Calculated properties

rhombohedral TiBaO$_3$ (R3m, No. 160), tantalum interstitial defect, optimal growth conditions for doping, Ta at 0 eV on a chemical-potential scale where the pure element is 0; r²SCAN with HSE06 band edges (remark: a lower state may be missing; an unsure finite-size correction; the guest may have taken a host atom's site; not checked against measurements); ΔE$_f$(q = +5) with the Fermi energy at the VBM -10.18 eV